{"compound": "Zr2Pt2Ga", "space_group": "C2/c", "method": "r²SCAN+SOC", "remark": "doubtful: it includes the strain energy of another functional's geometry", "ΔHf [eV per atom]": -1.01}
{"compound": "NiAs-type IrSn", "space_group": "P6_3/mmc, hexagonal", "method": "HSE06", "remark": "doubtful: it includes the strain energy of another functional's geometry", "ΔHf [eV per atom]": -0.33}
{"compound": "HgPbSn4TeSSe4", "space_group": "Cmmm, orthorhombic", "method": "PET-MAD-S 1.6 (machine-learned potential)", "ΔHf [eV per atom]": -0.38}
{"compound": "Ru4CoAl5", "space_group": "P4/mmm, tetragonal", "method": "MACE-MPA-0 (machine-learned potential)", "ΔHf [eV per atom]": -0.65}